Sc<sub>6</sub>Pd<sub>5</sub>Al [Cmmm] by DFT-r2SCAN -> colour CIELAB (L*) 70, colour CIELAB (a*) 5, colour CIELAB (b*) 14, colour CIELAB (C*) 15